Computed values

Ag4Au2TaNbSe3S5 (Pm) / r2SCAN+SOC / mixing energy relative to Ag₄Au₂TaNbS₈ and Ag₄Au₂TaNbSe₈ in the P4̄m2 structure -4.032 meV atom⁻¹